zinc-blende indium phosphide (space group F-43m), Al(In)-V(In) pair, in the lowest-lying minimum on its diffusion path by DFT (PBEsol) (remark: the same calculation in r2SCAN missed its lab check) => lowest principal value of the elastic dipole (positive if it expands the crystal) (charge -3, Fermi level at the valence band top) -16.1 eV, middle principal value of the elastic dipole (positive if it expands the crystal) (charge -3, Fermi level at the valence band top) -15.7 eV, highest principal value of the elastic dipole (positive if it expands the crystal) (charge -3, Fermi level at the valence band top) -14.6 eV
beta-silicon nitride, B(Si) center, lowest formation energy configuration for each q by DFT (r2SCAN) (remark: the supercell may bias an open shell's anisotropy; not checked against measurements) => lowest principal value of the elastic dipole (positive if it expands the crystal) (charge 0) -15.4 eV, middle principal value of the elastic dipole (positive if it expands the crystal) (charge 0) -8.8 eV, highest principal value of the elastic dipole (positive if it expands the crystal) (charge 0) -7.5 eV
InGaZnO4 (space group P2/m), Hf on In's site next to Li on Zn's site, with its cations ordered, in its lowest form at each charge by DD-r²SCAN (remark: the pair may not be bound; the supercell may bias an open shell's anisotropy; not checked against measurements) => lowest principal value of the elastic dipole (positive if it expands the crystal) (charge +2, Fermi level at the valence band top) -2.9 eV, middle principal value of the elastic dipole (positive if it expands the crystal) (charge +2, Fermi level at the valence band top) 2.6 eV, highest principal value of the elastic dipole (positive if it expands the crystal) (charge +2, Fermi level at the valence band top) 9.4 eV
zinc-blende gallium phosphide (space group F-43m), V(P) center, lowest formation energy configuration for each q by DD-r²SCAN (remark: not checked against measurements) => lowest principal value of the elastic dipole (positive if it expands the crystal) (charge -1, Fermi level at the valence band top) -16.8 eV, middle principal value of the elastic dipole (positive if it expands the crystal) (charge -1, Fermi level at the valence band top) -16.8 eV, highest principal value of the elastic dipole (positive if it expands the crystal) (charge -1, Fermi level at the valence band top) -0.5 eV
wurtzite aluminum nitride (space group P63mc), Si(i) center, in the lowest-lying minimum on its diffusion path by hybrid DFT (HSE06) (remark: a rival form or path lies close; not checked against measurements) => lowest principal value of the elastic dipole (positive if it expands the crystal) (charge 0) 24.5 eV, middle principal value of the elastic dipole (positive if it expands the crystal) (charge 0) 28.1 eV, highest principal value of the elastic dipole (positive if it expands the crystal) (charge 0) 35.4 eV
diamond cubic silicon, Sc(i) center, lowest formation energy configuration for each q by DFT (r2SCAN) (remark: the spin is unsure) => lowest principal value of the elastic dipole (positive if it expands the crystal) (charge +1, Fermi level at the valence band top) 7.8 eV, middle principal value of the elastic dipole (positive if it expands the crystal) (charge +1, Fermi level at the valence band top) 7.8 eV, highest principal value of the elastic dipole (positive if it expands the crystal) (charge +1, Fermi level at the valence band top) 9.6 eV
alpha-quartz silica (space group P3221), S(i) center, in the lowest-lying minimum on its diffusion path by DFT (PBEsol) (remark: a rival form or path lies close; not checked against measurements) => lowest principal value of the elastic dipole (positive if it expands the crystal) (charge 0) 1.7 eV, middle principal value of the elastic dipole (positive if it expands the crystal) (charge 0) 3.8 eV, highest principal value of the elastic dipole (positive if it expands the crystal) (charge 0) 17.4 eV
beta-gallium(III) oxide (space group C2/m), F(O)-Li(Ga) pair, lowest formation energy configuration for each q by DD-r²SCAN (remark: the supercell may bias an open shell's anisotropy; not checked against measurements) => lowest principal value of the elastic dipole (positive if it expands the crystal) (charge +1, Fermi level at the valence band top) 0.3 eV, middle principal value of the elastic dipole (positive if it expands the crystal) (charge +1, Fermi level at the valence band top) 2.3 eV, highest principal value of the elastic dipole (positive if it expands the crystal) (charge +1, Fermi level at the valence band top) 6.4 eV
hexagonal La2O3 (space group P-3m1), interstitial H, in its lowest form at each charge by DFT (r2SCAN) (remark: not checked against measurements) => lowest principal value of the elastic dipole (positive if it expands the crystal) (charge +1, Fermi level at the valence band top) 1.7 eV, middle principal value of the elastic dipole (positive if it expands the crystal) (charge +1, Fermi level at the valence band top) 4.5 eV, highest principal value of the elastic dipole (positive if it expands the crystal) (charge +1, Fermi level at the valence band top) 7.7 eV
zinc-blende silicon carbide, V(C)-V(C) pair, lowest formation energy configuration for each q by DD-r²SCAN (remark: not checked against measurements) => lowest principal value of the elastic dipole (positive if it expands the crystal) (charge 0) -26.7 eV, middle principal value of the elastic dipole (positive if it expands the crystal) (charge 0) 4.6 eV, highest principal value of the elastic dipole (positive if it expands the crystal) (charge 0) 13.7 eV
argutite (germania), Cu(Ge) center, lowest formation energy configuration for each q by hybrid DFT (HSE06) (remark: the supercell may bias an open shell's anisotropy; not checked against measurements) => lowest principal value of the elastic dipole (positive if it expands the crystal) (charge -1, Fermi level at the valence band top) 1.3 eV, middle principal value of the elastic dipole (positive if it expands the crystal) (charge -1, Fermi level at the valence band top) 4.8 eV, highest principal value of the elastic dipole (positive if it expands the crystal) (charge -1, Fermi level at the valence band top) 5.1 eV
C54 TiSi2 (space group Fddd), Sb on Si's site by DFT (PBEsol) (remark: not checked against measurements) => lowest principal value of the elastic dipole (positive if it expands the crystal) 8.3 eV, middle principal value of the elastic dipole (positive if it expands the crystal) 8.9 eV, highest principal value of the elastic dipole (positive if it expands the crystal) 9.6 eV
BN (space group F-43m), C on B's site next to interstitial H, in its lowest form at each charge by hybrid DFT (HSE06) (remark: not checked against measurements) => lowest principal value of the elastic dipole (positive if it expands the crystal) (charge -2, Fermi level at the valence band top) 6.9 eV, middle principal value of the elastic dipole (positive if it expands the crystal) (charge -2, Fermi level at the valence band top) 26.3 eV, highest principal value of the elastic dipole (positive if it expands the crystal) (charge -2, Fermi level at the valence band top) 47.3 eV
cubic yttria, Sn(Y) center, lowest formation energy configuration for each q by DFT (r2SCAN) (remark: not checked against measurements) => lowest principal value of the elastic dipole (positive if it expands the crystal) (charge +1, Fermi level at the valence band top) -8.1 eV, middle principal value of the elastic dipole (positive if it expands the crystal) (charge +1, Fermi level at the valence band top) -8.1 eV, highest principal value of the elastic dipole (positive if it expands the crystal) (charge +1, Fermi level at the valence band top) -6.0 eV
HfZrO4 (space group Pc), interstitial H next to interstitial O, an ordered alloy, in its lowest form at each charge by hybrid DFT (HSE06) (remark: not checked against measurements) => lowest principal value of the elastic dipole (positive if it expands the crystal) (charge -3, Fermi level at the valence band top) 1.9 eV, middle principal value of the elastic dipole (positive if it expands the crystal) (charge -3, Fermi level at the valence band top) 17.5 eV, highest principal value of the elastic dipole (positive if it expands the crystal) (charge -3, Fermi level at the valence band top) 26.9 eV
C (carbon) (space group Fd-3m), N(C)-Si(C) pair, lowest formation energy configuration for each q by hybrid DFT (HSE06) => lowest principal value of the elastic dipole (positive if it expands the crystal) (charge +1, Fermi level at the valence band top) 22.2 eV, middle principal value of the elastic dipole (positive if it expands the crystal) (charge +1, Fermi level at the valence band top) 25.2 eV, highest principal value of the elastic dipole (positive if it expands the crystal) (charge +1, Fermi level at the valence band top) 25.2 eV
monoclinic hafnia, Ir(i) center, lowest formation energy configuration for each q by hybrid DFT (HSE06) (remark: not checked against measurements) => lowest principal value of the elastic dipole (positive if it expands the crystal) (charge -1, Fermi level at the valence band top) 6.5 eV, middle principal value of the elastic dipole (positive if it expands the crystal) (charge -1, Fermi level at the valence band top) 15.9 eV, highest principal value of the elastic dipole (positive if it expands the crystal) (charge -1, Fermi level at the valence band top) 22.4 eV
Si2N2O (disilicon dinitride oxide) (space group Cmc21), V(O)-V(O) pair, lowest formation energy configuration for each q by DD-r²SCAN (remark: not checked against measurements) => lowest principal value of the elastic dipole (positive if it expands the crystal) (charge +2, Fermi level at the valence band top) -24.7 eV, middle principal value of the elastic dipole (positive if it expands the crystal) (charge +2, Fermi level at the valence band top) -1.7 eV, highest principal value of the elastic dipole (positive if it expands the crystal) (charge +2, Fermi level at the valence band top) 2.0 eV
hcp Co (space group P63/mmc), Zr on Co's site by RPBE (remark: this method missed its lab check) => lowest principal value of the elastic dipole (positive if it expands the crystal) 11.5 eV, middle principal value of the elastic dipole (positive if it expands the crystal) 11.5 eV, highest principal value of the elastic dipole (positive if it expands the crystal) 13.1 eV
wurtzite ZnO (space group P63mc), Cu on Zn's site next to a vacancy of Zn, in the lowest form on its migration path by DFT (r2SCAN) (remark: a rival form or path lies close; the supercell may bias an open shell's anisotropy; not checked against measurements) => lowest principal value of the elastic dipole (positive if it expands the crystal) (charge -2, Fermi level at the valence band top) -2.1 eV, middle principal value of the elastic dipole (positive if it expands the crystal) (charge -2, Fermi level at the valence band top) -0.1 eV, highest principal value of the elastic dipole (positive if it expands the crystal) (charge -2, Fermi level at the valence band top) 0.8 eV
zinc-blende SiGe (space group F-43m), Pd on Si's site, an ordered alloy, in its lowest form at each charge by DFT (r2SCAN) (remark: the same atoms are lower as another defect; the spin is unsure; not checked against measurements) => lowest principal value of the elastic dipole (positive if it expands the crystal) (charge 0) -3.9 eV, middle principal value of the elastic dipole (positive if it expands the crystal) (charge 0) -3.9 eV, highest principal value of the elastic dipole (positive if it expands the crystal) (charge 0) 9.1 eV
bixbyite indium(III) oxide (space group Ia-3), N(O) center, lowest formation energy configuration for each q by DFT (r2SCAN) (remark: the supercell may bias an open shell's anisotropy; not checked against measurements) => lowest principal value of the elastic dipole (positive if it expands the crystal) (charge +2, Fermi level at the valence band top) 2.8 eV, middle principal value of the elastic dipole (positive if it expands the crystal) (charge +2, Fermi level at the valence band top) 8.6 eV, highest principal value of the elastic dipole (positive if it expands the crystal) (charge +2, Fermi level at the valence band top) 10.6 eV
hexagonal gallium nitride, Y(Ga)-V(Ga) pair, in the lowest-lying minimum on its diffusion path by DFT (PBEsol) (remark: a rival form or path lies close; not checked against measurements) => lowest principal value of the elastic dipole (positive if it expands the crystal) (charge -3, Fermi level at the valence band top) -0.4 eV, middle principal value of the elastic dipole (positive if it expands the crystal) (charge -3, Fermi level at the valence band top) 17.5 eV, highest principal value of the elastic dipole (positive if it expands the crystal) (charge -3, Fermi level at the valence band top) 21.4 eV
CuAu-I ordered InGaAs2 (space group P-4m2), interstitial Zn, an ordered alloy, in the lowest form on its migration path by hybrid DFT (HSE06) (remark: a rival form or path lies close; not checked against measurements) => lowest principal value of the elastic dipole (positive if it expands the crystal) (charge +2, Fermi level at the valence band top) 5.0 eV, middle principal value of the elastic dipole (positive if it expands the crystal) (charge +2, Fermi level at the valence band top) 9.4 eV, highest principal value of the elastic dipole (positive if it expands the crystal) (charge +2, Fermi level at the valence band top) 9.4 eV